Computed values

- BiSbTe3 in P21/m: r²SCAN+rVV10 modulus of elasticity in shear 12.8 GPa, E 33.1 GPa, Poisson coefficient 0.29, density 6.68 g/cc, K 26.0 GPa, universal elastic anisotropy index 0.91
- RhPt7Cu4 in P-3m1: r2SCAN meta-GGA modulus of elasticity in shear 81.4 GPa, E 219 GPa, Poisson coefficient 0.34, density 16.9 g/cc, K 232 GPa, universal elastic anisotropy index 0.84
- beta-Sn in I4$_{1}$/amd: r2SCAN meta-GGA modulus of elasticity in shear 25.4 GPa, E 66.0 GPa, Poisson coefficient 0.30, density 7.15 g/cc, K 54.1 GPa, universal elastic anisotropy index 0.27; vs experimental value: shear modulus 20.4 GPa (tetragonal, polycrystal), Young's modulus 55 GPa (polycrystal, rolled), Poisson's ratio 0.342, density 7.3 g/cm³ (A5, 298 K), bulk modulus 58.2 GPa (β, 293 K)
- YZrGa$_{6}$ in P4/mmm: r2SCAN meta-GGA modulus of elasticity in shear 37.5 GPa, E 98.4 GPa, Poisson coefficient 0.31, density 6.88 g/cc, K 87.0 GPa, universal elastic anisotropy index 0.05
- Sr4GaSb4 in P42/nmc: r²SCAN+rVV10 modulus of elasticity in shear 17.2 GPa, E 44.7 GPa, Poisson coefficient 0.30, density 4.86 g/cc, K 38.0 GPa, universal elastic anisotropy index 1.2
- TaV3Se8 in R-3m: r²SCAN+rVV10 modulus of elasticity in shear 17.4 GPa, E 44.8 GPa, Poisson coefficient 0.29, density 6.13 g/cc, K 32.1 GPa, universal elastic anisotropy index 2.4
- La$_{2}$Ir$_{4}$Ge$_{3}$Si in P$\bar{4}$m2: r2SCAN meta-GGA modulus of elasticity in shear 57.8 GPa, E 155 GPa, Poisson coefficient 0.34, density 11.6 g/cc, K 164 GPa, universal elastic anisotropy index 0.18
- Au$_{3}$ZnGa$_{2}$ in Pmmn: r2SCAN meta-GGA modulus of elasticity in shear 36.3 GPa, E 97.3 GPa, Poisson coefficient 0.34, density 13 g/cc, K 95.8 GPa, universal elastic anisotropy index 2.2
- ScAm$_{6}$O$_{12}$ in R$\bar{3}$: r2SCAN meta-GGA modulus of elasticity in shear 63.9 GPa, E 169 GPa, Poisson coefficient 0.32, density 10.4 g/cc, K 159 GPa, universal elastic anisotropy index 0.07
- Y3ScMg in C2/m: r2SCAN meta-GGA modulus of elasticity in shear 25.5 GPa, E 63.8 GPa, Poisson coefficient 0.25, density 3.74 g/cc, K 42.8 GPa, universal elastic anisotropy index 0.16
- orthorhombic Ba2HoCu4O8 in Cmmm, No. 65: r2SCAN meta-GGA modulus of elasticity in shear 51.0 GPa, E 134 GPa, Poisson coefficient 0.31, density 6.81 g/cc, K 112 GPa, universal elastic anisotropy index 2.0; vs experimental value: density 6.7 g/cm³
- TaVGaC in P63mc: r2SCAN meta-GGA modulus of elasticity in shear 123 GPa, E 304 GPa, Poisson coefficient 0.24, density 9.98 g/cc, K 196 GPa, universal elastic anisotropy index 0.21